We ran DD-RSH-CAM on Al on Si's site in α-quartz SiO2 (P3221) (remark: a lower state may be missing; a further charge may be stable; this method missed its lab check) and found that its upper limit of the stable charge-state range is 3 e and its minimum stable charge q_min is -1 e.